DFT results

Neutral interstitial hydrogen (H$_{\mathrm{i}}$) in rocksalt ZrN (32-atom cell) was studied in SCAN, where its electronic density of states near the Fermi level (within about 0.4 eV) equals 0.299 states/eV per atom.
Within HSE, a neutral calcium-site vacancy (VCa) (site 2 of 2) in SrCa$_{2}$YPd in P4/mmm (30-atom cell, from the pure elements) (remark: doubtful: it includes the strain energy of another functional's geometry) is found to have a defect formation enthalpy ΔH$_{f}$ of 1.15 eV.